DFT results

We ran r²SCAN on an In atom (bonded to 6 O; 3.57 Å from the defect) at an O vacancy (charge 0; the missing O was bonded to 2 In and 1 Ga; nearest metals Ga at 1.6 Å, In at 1.8 Å, In at 2.4 Å, Ga at 3.3 Å and Zn at 3.4 Å) in InGaZnO4 (amorphous, quench rate = 3 K/ps) (remark: such values missed their lab check, which had only other elements; a learned potential made the glass) and found that its quadrupole coupling C_Q of ¹¹⁵In is 196 MHz and its field-gradient asymmetry η is 0.51.